Compound, System, Method, Remark, QCC C_Q for In-115 [MHz]
amorphous InGaZnO4 (cooled at 3 K/ps), "In atom (bonded to 5 O; 3.50 Å from the defect) at an O vacancy holding one H (charge +1; as H on metal; the missing O was bonded to 1 In, 1 Ga and 2 Zn; nearest metals Ga at 1.9 Å, Zn at 2.1 Å, Zn at 2.5 Å, In at 2.6 Å and Ga at 3.5 Å)", LAK on r2SCAN geometries, "such values missed their lab check, which had only other elements; a learned potential made the glass", 180